{"formula": "α-AlF3(11-20)", "case": "reaction Al* + 3 F* + C2H6(g) → Al vacancy + AlF2(C2H5)(g) + HF(g) at a top Al atom (originally bonded to 5 F), 1.39 nm² cell", "xc": "HSE06-D3(BJ)//r²SCAN+rVV10", "remark": "r2SCAN+rVV10 missed its lab check on which materials etch", "overall reaction energy per atom removed [eV]": 5.64}
{"formula": "fluorinated rutile SnO2(110), with 9.3 F per nm²", "case": "reaction Sn* + 4 F* + 4 HNMe2(g) → Sn vacancy + Sn(NMe2)4(g) + 4 HF(g) at a top Sn atom (originally bonded to 5 O and 1 F), 1.29 nm² cell", "xc": "rev-vdW-DF2//r²SCAN+rVV10", "remark": "r2SCAN+rVV10 missed its lab check on which materials etch; sensitive to the slab's thickness", "overall reaction energy per atom removed [eV]": 6.82}